First-principles data

r2SCAN+rVV10 predicts that Fm-3m Co2MnSi(111) with an Im-3m Li(100) overlayer, coincidence cell 3 has a W_sep of 2.48 J/m2, a d_min (film–substrate) of 2.40 Å and a contact potential of -2.13 eV.

r2SCAN+rVV10 gives a Sn(100)/Mo-terminated MoC(0001) (tungsten carbide structure) stack a W_sep of 3.17 J/m2, a work of adhesion Wad (at most 2γ_metal) of 1.19 J/m2, an angle of contact of 0 degrees and a vertical distance across the interface of 2.35 Å.

r2SCAN+rVV10 gives C2/c PaCl5(11-1) on Fm-3m CaF2(111) a W_sep of 0.338 J/m2, a d_min (film–substrate) of 2.22 Å and an interface dipole Δ of 1.62 eV.

r2SCAN+rVV10 gives P3121 BaZnO2(01-12) with a F-43m BeTe(110) overlayer a W_sep of 1.63 J/m2, a d_min (film–substrate) of 1.53 Å and an interface dipole Δ of 1.52 eV.

r2SCAN+rVV10 predicts that C2/m As2Te3(100) with a P4/mmm TiAl(110) overlayer (remark: this method failed a lab check: work of separation) has a W_sep of 2.04 J/m2.

r2SCAN+rVV10 gives C2/m TaTe2(20-1) on Pm-3m AuZn(110) a W_sep of 0.801 J/m2, a d_min (film–substrate) of 2.76 Å and a contact potential of 0.0649 eV.

r2SCAN+rVV10 gives I4/mmm TiAl3(001) with a P4/nmm Ta2Se(001) overlayer a W_sep of 1.22 J/m2, a d_min (film–substrate) of 2.46 Å and a contact potential of -0.537 eV.

r2SCAN+rVV10 gives P-3m1 Nd2O2S(01-11) on I-42m Zr3GeO8(101) a W_sep of 1.29 J/m2, a d_min (film–substrate) of 2.03 Å and an interface dipole Δ of 0.0633 eV.

r2SCAN+rVV10 gives Fm-3m Cu(111) with a R-3c Ti2O3(11-20) overlayer, coincidence cell 3 a W_sep of 1.49 J/m2, a d_min (film–substrate) of 2.05 Å and a contact potential of -1.18 eV.

r2SCAN+rVV10 gives a CuAu(101)/MoN(10−10) (δ-MoN structure) stack a W_sep of 1.90 J/m2, a work of adhesion Wad (at most 2γ_metal) of 1.90 J/m2, an angle of contact of 69.3 degrees and a vertical distance across the interface of 1.87 Å.

r2SCAN+rVV10 predicts that Pnma BaCu2S2(100) with a Fm-3m ThN(100) overlayer (remark: this method failed a lab check: work of separation) has a W_sep of 2.21 J/m2.

r2SCAN+rVV10 gives Pnma Sb2S3(100) with a F-43m GaP(110) overlayer a W_sep of 0.354 J/m2, a d_min (film–substrate) of 2.47 Å and an interface dipole Δ of 0.733 eV.

r2SCAN+rVV10 predicts that P42/mnm SnO2(100) on Fmmm Cs2P3(001) has a W_sep of 0.575 J/m2, a d_min (film–substrate) of 2.90 Å and an interface dipole Δ of 4.58 eV.

r2SCAN+rVV10 gives R-3c LaAlO3(11-20) with a F-43m ZnTe(110) overlayer a W_sep of 0.693 J/m2, a d_min (film–substrate) of 1.97 Å and an interface dipole Δ of 0.899 eV.

r2SCAN+rVV10 predicts that Pm-3n V3Ge(110) with a Pnma TiSi(001) overlayer has a W_sep of 4.13 J/m2, a d_min (film–substrate) of 2.33 Å and a contact potential of 0.205 eV.

r2SCAN+rVV10 predicts that Fm-3m Li3Sb(100) with a Fm-3m TiN(100) overlayer (remark: this method failed a lab check: work of separation) has a W_sep of 0.968 J/m2.

r2SCAN+rVV10 predicts that Pnma CaTiO3(100) with a Fm-3m CeO2(110) overlayer, coincidence cell 2 has a W_sep of 1.26 J/m2, a d_min (film–substrate) of 2.29 Å and an interface dipole Δ of -1.51 eV.

r2SCAN+rVV10 predicts that P63/mmc MoTe2(0001) with an I4/mcm KInTe2(110) overlayer has a W_sep of 0.235 J/m2, a d_min (film–substrate) of 3.64 Å and an interface dipole Δ of -0.600 eV.

r2SCAN+rVV10 gives I-42d CuAlS2(110) with a P2/c InNbO4(110) overlayer a W_sep of 1.33 J/m2, a d_min (film–substrate) of 1.78 Å and an interface dipole Δ of -0.763 eV.

r2SCAN+rVV10 gives Fddd TiSi2(111) with a Cmcm ScGe2(001) overlayer a W_sep of 1.79 J/m2, a d_min (film–substrate) of 2.34 Å and a contact potential of -0.350 eV.

r2SCAN+rVV10 predicts that I4/mmm Na2HgO2(110) with a P6/mmm YB2(10-11) overlayer, coincidence cell 4 (remark: this method failed a lab check: work of separation) has a W_sep of 3.07 J/m2.

r2SCAN+rVV10 gives Fm-3m Cu(111) on Pm-3m LaCd(110), fit 2 a W_sep of 2.45 J/m2, a d_min (film–substrate) of 2.58 Å and a contact potential of 1.53 eV.

r2SCAN+rVV10 gives P-4m2 AlGaAs2(100) [zincblende (110)] on I-42d CuInSe2(110) a W_sep of 1.52 J/m2, a d_min (film–substrate) of 2.35 Å and an interface dipole Δ of -0.00429 eV.

r2SCAN+rVV10 gives Pm-3m LaAlO3(100) with a Fm-3m LaN(100) overlayer a W_sep of 3.21 J/m2, a d_min (film–substrate) of 1.93 Å and an interface dipole Δ of -0.966 eV.

r2SCAN+rVV10 predicts that P42/mnm SnO2(101) with a P63/mmc Na3P(10-10) overlayer has a W_sep of 1.26 J/m2, a d_min (film–substrate) of 2.14 Å and an interface dipole Δ of -2.79 eV.

r2SCAN+rVV10 gives Fd-3m Ge(100) on I4/mmm Ca2ZnN2(001) a W_sep of 0.844 J/m2, a d_min (film–substrate) of 1.85 Å and an interface dipole Δ of 2.55 eV.

r2SCAN+rVV10 predicts that Fd-3m Ge(110) with a P4/nmm NaMgAs(001) overlayer, coincidence cell 2 has a W_sep of 0.448 J/m2, a d_min (film–substrate) of 2.68 Å and an interface dipole Δ of -2.06 eV.

r2SCAN+rVV10 gives I-42d AgAlS2(110) with a R-3m RbTbSe2(10-11) overlayer a W_sep of 0.526 J/m2, a d_min (film–substrate) of 2.38 Å and an interface dipole Δ of -2.06 eV.

r2SCAN+rVV10 predicts that an Ag(111)/Al-terminated Ti3AlC2(0001) (312 MAX structure) stack has a W_sep of 2.39 J/m2, a work of adhesion Wad (at most 2γ_metal) of 2.39 J/m2, an angle of contact of 21.7 degrees and a vertical distance across the interface of 2.19 Å.

r2SCAN+rVV10 gives R-3m Sb(0001) on P21/c LaTaO4(001) (remark: this method failed a lab check: work of separation) a W_sep of 0.356 J/m2.

r2SCAN+rVV10 predicts that I41/amd BaCu2O2(001) with a F-43m InP(100) overlayer has a W_sep of 2.15 J/m2, a d_min (film–substrate) of 1.62 Å and an interface dipole Δ of 3.36 eV.

r2SCAN+rVV10 gives P4/nmm Bi2OS2(001) on Fm-3m BaO(100), fit 2 a W_sep of 0.375 J/m2, a d_min (film–substrate) of 3.44 Å and an interface dipole Δ of 0.902 eV.